First-principles data

Crystal  Case  Functional  Remark  Result
gas-phase dissociation MnCp2⁻ → MnCp⁻ + Cp  -  ωB97M-V//ωB97X-D3(BJ)  not checked against measurements; the double hybrid and the other functionals disagree  D(0 K) 2.61 eV
hydroxylated monoclinic HfO2(-111), with 2.3 terminal OH and 2.3 bridging OH per nm²  Hf atom (in C12H15HfO; bonded to O and 10 C, and to O of the surface) of the adsorbed product of the step O-Hf(MeCp)2(OMe)* + H2O → O-Hf(MeCp)2(OH)* + MeOH (earlier: Hf(MeCp)2Me(OMe) binds at O-H and loses Me as CH4), coverage 0.76 per nm²  r2SCAN on r2SCAN+rVV10 geometries  the product may have lower forms  Bader atomic charge q(Hf) in the electronic ground state 2.31 e; Bader charge on Hf in the core-hole state, including the charge of the hole 2.27 e; screening electrons gained by the adsorbate with the core hole (Bader count, which overstates charge transfer) 0.27
individual Pd atom on a free-standing 1H-WSe2 membrane with a single-atom W vacancy  -  rev-vdW-DF2 on r2SCAN+rVV10 geometries  not checked against measurements; leaving the opening costs more  crossing barrier from the upper face to the lower face, with the landed adatom as initial state 0.04 eV; out-of-plane diffusion barrier across the sheet from the bottom side, from the landing site 0.05 eV
gas-phase dissociative ionization e⁻ + Zn(OEt)2 → Zn(OEt)⁺ + OEt + 2 e⁻  -  PBE0-D3(BJ)//ωB97X-D3(BJ)  not checked against measurements; a structure keeps a stray imaginary mode  reaction threshold energy from thermochemistry at 0 K 11.49 eV
H segregants at the asymmetric 52.2° Σ75 (3 -4 0)/(2 -11 10) grain boundary in fcc Cu  putative ground state, 4.17 solutes/nm²  r2SCAN + Landauer transport  this method missed its lab check on pure metals' clean boundaries; the solute changed the boundary's structure; may depend on the cell's size; may not be converged  solute-induced increase in specific grain boundary resistance 0.068 fΩ m²; resistance-area product 0.263 fΩ m²; average reflection probability R 23.5 %; Landauer–Büttiker conductance per unit area 0.8931 ×10¹⁵ S/m²
180° DW on (10-10) in wurtzite-type Al0.870Sc0.130N  IDB* zigzag wall, one random alloy configuration, 216-site supercell  LDA on r2SCAN+rVV10 geometries  not checked against measurements  areal energy density of the domain wall 211 mJ/m²; mean energy barrier for one-step propagation of a planar domain wall 480 mJ/m²
(111) surface of iridium with 25% of its fcc hollows occupied by oxygen in a 2×2 superstructure  surface Ir atom (bonded to 9 Ir, and to F of the adsorbate; 1.2 Å below the adsorbate-free surface's top heavy atom; one of 3 alike) beside reacted NF3 (split into NO (with O from the slab, with no bond to the surface) and 3 × F (on Ir)), surface coverage 0.98 nm⁻²  r2SCAN on r2SCAN+rVV10 geometries  other products may be lower  Bader atomic charge q(Ir) in the electronic ground state 0.33 e; Bader charge on Ir in the core-hole state, including the charge of the hole 0.14 e; range of initial-state Ir 4f7/2 core-level shifts among like atoms (max − min) 0.21 eV
Ta(NtBu)(NEt2)3 adsorbed on amorphous InGaZnO4 with 6.9 OH per nm²  intact molecule, surface coverage 0.43 nm^-2  r2SCAN+rVV10  one small patch, and a learned potential made the glass; the surface is metastable, as it has a lower form; a bond of the surface opens  shortest Ta-O bond length between adsorbate and surface 2.16 Å; shortest N-Ga bond length between adsorbate and surface 1.97 Å; shortest H···N hydrogen-bond distance (surface O-H donor) 1.80 Å; largest adsorption-induced change in Ta-N bond length 0.330 Å; largest adsorption-induced change in C-N bond length 0.047 Å; largest adsorption-induced change in C-C bond length -0.012 Å
C at the bcc Mo Σ13 (510)[001] symmetric tilt boundary  energetically preferred site, 0.76 nm² of boundary area per solute atom  r²SCAN  -  nearest Mo neighbor distance of the C solute 2.22 Å; Bader charge on the C solute atom -1.52 e; site volume of the C solute from Voronoi tessellation 10.6 Å3
aqueous GeH3-SiH3 + HF2⁻ reaction (Ge–Si cleavage, SiGe cluster model)  3 extra explicit H2O, [etchant] = 1 M, direct route, no adduct  PBE0-D3(BJ)/SMD//B3LYP-D4  this method missed its lab check; the change with temperature is unreliable; ωB97M-V's barriers for Ge and SiGe are far above those from measured etch rates  base-10 logarithm of the per-bond Eyring rate in s⁻¹ at 80 °C and an etchant concentration of 1 mol L⁻¹ -12.6
bare (001) surface of C54-TiSi2  surface Ti atom (bonded to 8 Si, and to N of the adsorbate; 0.1 Å above the adsorbate-free surface's top heavy atom; one of 2 alike) beside reacted SiH2(NHtBu)2 (split into C8H21N2Si (on Si and Ti) and H (on Si)), surface coverage 0.64 nm⁻²  r2SCAN ΔSCF on r2SCAN+rVV10 geometries  its lab check passed, but had no case like this; the thin slab distorts; the surface is metastable, as it has a lower form; other products may be lower  Ti 2p3/2 binding energy shift relative to the substrate peak 0.73 eV; initial-state component of the Ti 2p3/2 binding energy shift with respect to the substrate line 1.14 eV; final-state (screening) contribution to the Ti 2p3/2 binding energy shift from the substrate line -0.41 eV
single Ti adatom on Ru(0001), with a quarter layer of O in hcp hollows (2×2)  not restricted to non-reactive adsorption  r2SCAN+rVV10  this method missed its lab check; it reacts with the surface, and a lower structure may well be missing; the slab's magnetism may be an artefact  adsorption energy relative to the isolated gas-phase atom (positive = exothermic) 6.29 eV